Crystal	Space group	System	Method	Result
orthorhombic La4PtCu2Pd	Pmm2	-	PET-OMat-S (machine-learned potential)	lowest optical phonon frequency at Γ (imaginary shown as negative) 28.35 cm⁻¹
hexagonal niobium diboride	-	under +6.75% shear between [1-100] and [11-20]	PBEsol	mean density of states in a window of roughly ±0.2 eV centred on E_F 0.332 states/eV per atom; mean Fermi velocity ⟨v_F⟩ 8.195 10⁵ m/s; E(ε) − E(0) 32.38 meV atom⁻¹; shear stress τ 16.91 GPa